Computed values

- Co_W–H_ad defect pair in a free-standing trigonal-prismatic (2H) WS2 monolayer: rev-vdW-DF2 (remark: a lower bound, as the guest's own compounds aren't counted; not checked against measurements) E_f(q = 0) (W-rich, Co from hcp Co, H from H2 gas) 3.48 eV, E_f(q = 0) (S-rich, Co from hcp Co, H from H2 gas) 0.99 eV
- In on W's site in free-standing monolayer 2H-WSe2: rev-vdW-DF2 (remark: not checked against measurements) formation energy when neutral (from solid In and bcc W) 4.11 eV
- Sn_B–V_N complex in free-standing monolayer h-BN: rev-vdW-DF2 (remark: depends on the cell's size; not checked against measurements) formation energy when neutral (from α-Sn, α-B and N2 gas) 8.23 eV
- Ge on Se's site in free-standing monolayer 2H-MoSe2: rev-vdW-DF2 (remark: not checked against measurements) formation energy when neutral (from diamond-structure Ge and solid Se) 2.75 eV